Simulation summary

The reaction O-SiMe2(OMe)* + O3 → O-SiMe(OMe)(OOOMe)* (oxidant's insertion; following O-H* + SiMe2(OMe)2 → O-SiMe2(OMe)* + MeOH; the grafted Si is bonded to one O of the surface) on low-cristobalite SiO$_{2}$(101) with 4.9 single silanol groups per square nanometre (1.63 nm² slab cell) was studied in r²SCAN+rVV10, where its q$_{B}$(reacting Si, TS) equals 3.11 e and its q$_{B}$(reacting C, TS) equals -0.47 e.